| Crystal | Symmetry | Method | Formation energy from the elements [eV atom⁻¹] | experiment |
|---|---|---|---|---|
| HgMoTe2 | P-6m2 | r2SCAN+rVV10 | -0.2 | - |
| Ba2ZnAuScO3 | P4/nmm | r2SCAN | -2.5 | - |
| V₇AuAg₈F₄₈ | C2/m | r2SCAN | -2.4 | - |
| GaSbSe | Pbam | r2SCAN+D4 | -0.4 | - |
| 2H-MoS2 | P63/mmc | r2SCAN+rVV10 | -1.0 | formation enthalpy -271.8 kJ/mol, or -0.939 eV/atom (molybdenite, 298.15 K) |
| BN2S2OF7 | P21/m | r2SCAN+rVV10 | -1.6 | - |
| Sm2NiSiF2 | P63/mmc | r2SCAN | -2.4 | - |
| Pd4GaAl4 | P-4c2 | r2SCAN | -0.6 | - |